- monoclinic Mg₃ScZr₂ (C2/m, No. 12), Ti(Zr) center (next to 3 Mg, 3 Sc and 6 Zr), 1 in 12: optB88-vdW density of states within about 0.4 eV of the Fermi energy 0.937 states/eV per atom
- trigonal Nb₈CN₃ (P3̄m1, No. 164), P(N) center (site 2 of 2), 1 in 12: MACE-MPA-0 (machine-learned potential) energy of substitution 2.26 eV
- trigonal Ti₂Ni₃Si₄ (112̄0) surface (P3̄m1, No. 164), 3.8 Å film: HSE12s (remark: doubtful: it includes the strain energy of another functional's geometry) surface energy 1.77 J m⁻²
- monoclinic Fe₃Pt₅Ni₂ (P2/m, No. 10): EAM (force field) compression modulus 212 GPa
- rhombohedral NiAg₂Al₅ (R3m, No. 160): EAM (force field) compression modulus 100 GPa
- Sc2CuSe (Cmcm), (010) surface, 10.5 Å film: r2SCAN surface energy 0.37 J m⁻²
- Fe₄CoSi, (101)-oriented film, about 11 Å thick (on the ordered crystal's own axes), with Mn for the outermost Fe: AM05 work function Φ 3.62 eV
- cinnabar-type CdTe (P3₁21, No. 152), Bi(Cd) center, 1 in 12: HSE06 calculated highest occupied to lowest unoccupied eigenvalue gap 0.000 eV
- tetragonal Ta₂V₂GeSi (P4mm, No. 99), In(Ge) center, 1 in 4: r2SCAN density of states within about 0.4 eV of the Fermi energy 0.489 states/eV per atom
- orthorhombic BaSr₂Ga₂Si₂ (010) surface (Immm, No. 71), 12.1 Å film: PBEsol work function Φ 3.35 eV
- tetragonal LaPtGe₃ (I4mm, No. 107): PBEsol C33 156.1 GPa, C44 44.20 GPa, polycrystalline Poisson's ratio ν (Hill average) 0.327, longitudinal wave velocity of the polycrystalline aggregate 4.207 km/s, transverse elastic wave velocity in the polycrystal 2.135 km/s, θ_D from elastic constants 263.0 K
- monoclinic Y₃Cu₄Zn₂ (110) surface (C2/m, No. 12), 7.8 Å film: PBEsol density of states within about 0.2 eV of the Fermi energy 0.852 states/eV per atom